Calculated properties

Crystal	Symmetry	System	Functional	Remark	Result
α-Al2O3	-	C_O–La_Al center, charge +1, spin 1/2, about C1 symmetry, nucleus: Al with 4 O at 1.75 to 2.14 Å and 1 C at 1.94 Å, 1.94 Å from the atom with the most spin	HSE06	this charge is never the stable one; the sign means little, as η is near 1	quadrupole coupling constant CQ(²⁷Al) -9.76 MHz; electric field gradient asymmetry parameter 0.97
Pd at the Σ9 (111)/(-1-15)[1-10] asymmetric tilt grain boundary in fcc Cu	-	one solute atom per 1.00 nm²	r2SCAN	only its sign was checked against measurements	Rice-Wang change in work of separation per solute atom, solute left in its as-cleaved position (negative if embrittling) 0.06 eV; change in work of separation per area, solute retained at the site exposed by cleavage 0.01 J/m2
TiC	Fm-3m, no. 225	K impurity, rich limits from the elemental reference phases or the onset of spontaneous vacancy formation, neglecting secondary compound phases	r2SCAN	this method missed its lab check; this route is in doubt	equilibrium activation energy for diffusion by the Ti vacancy mechanism, relative to its most stable site (Ti-rich limit) 5.46 eV; equilibrium Ea for Ti-vacancy-assisted diffusion from the ground-state site, C-rich 4.66 eV
In interstitial in a-W64B20N16	-	geometry-optimized from the largest cavities, site average	PBEsol on r2SCAN geometries	not checked against measurements; a learned potential made the glass	formation energy in the In-rich limit (bulk In reference) 2.18 eV